First-principles data

[r2SCAN] Au1 Ta3 (Pm-3n, #223), using the Zr3Au cell parameters: mean nearest-neighbour distance = 2.837 Å, mean distance d_avg of the 14 nearest atoms from the Ta site = 3.202 Å
[PBEsol] PbGe (F-43m), on the lattice of SnGe: mean nearest-neighbour distance = 2.645 Å, mean distance d_avg of the 4 nearest atoms from the Pb site = 2.645 Å
[PBEsol] α-lithium metagallate (R-3m, #166), using the LiRhO2 cell parameters: mean nearest-neighbour distance = 2.077 Å, mean distance d_avg of the 6 nearest atoms from the Ga site = 2.045 Å
[PBEsol] As2 B1 Ga1 (P-4m2, #115), -3.6% uniaxial deformation along [110], cell otherwise fixed: mean nearest-neighbour distance = 2.182 Å, shortest As–neighbor distance in the first coordination shell = 2.121 Å, distance from As to its farthest first-shell neighbor = 2.366 Å